DFT results

When tetragonal ScZrBi (space group #139) is calculated with r2SCAN meta-GGA, the theoretical E$_{gap}$ is 0.0 eV.